a-GaZnO (Ga:Zn = 5:1), O atom (bonded to 3 Ga; 3.10 Å from the defect) at interstitial H (charge -1; as a hydroxyl; nearest metals Ga at 2.5 Å, Zn at 2.5 Å, Ga at 2.6 Å, Ga at 2.7 Å and Ga at 2.9 Å) | r2SCAN (remark: not checked against measurements; a learned potential made the glass; metals trap two of the electrons; without the cell's charged background, about 0.2 eV higher per unit of positive charge; with the core hole its sign may differ) | initial-state oxygen 1s core-electron binding energy minus its mean value in the film without defects 0.50 eV | O 1s binding energy shift in the initial-state approximation, relative to the same atom without the defect 0.13 eV
amorphous In-Zn oxide (In:Zn = 2:1), O atom (bonded to 3 In; to 3 In and 1 Zn without the defect; 2.81 Å from the defect) at interstitial H (charge -1; as a hydroxyl; nearest metals Zn at 2.5 Å, Zn at 2.6 Å, Zn at 2.6 Å, In at 2.7 Å and In at 2.8 Å) | r2SCAN (remark: not checked against measurements; a learned potential made the glass; it may ionize in a larger cell; metals trap two of the electrons, and in HSE06 such forms are almost never as stable as charge +1; without the cell's charged background, about 0.2 eV higher per unit of positive charge; with the core hole its sign may differ) | initial-state oxygen 1s core-electron binding energy minus its mean value in the film without defects -0.10 eV | O 1s binding energy shift in the initial-state approximation, relative to the same atom without the defect -0.27 eV